Computed values

- stack of α-In2Se3 (fourfold side down), α-In2Se3 (fourfold side down) and α-In2Se3 (fourfold side up) (bottom to top) in AbBcA CaAbC BaCcB stacking, registry given bottom first, anions in caps: r2SCAN+rVV10 (remark: not checked against measurements; rough, as the gap is nearly or fully closed) per-interface interlayer cohesive energy 15.94 meV Å⁻², ΔV (top vacuum − bottom vacuum) -1079.3 mV, out-of-plane 2D polarization (positive upward) -9.556 pC/m
- 4-layer stack of BN in Ab Ca Ac Ca stacking, registry given bottom first, anions in caps: DFT (LDA) (remark: not checked against measurements; the LDA lacks long-range dispersion) per-interface interlayer cohesive energy 10.15 meV Å⁻²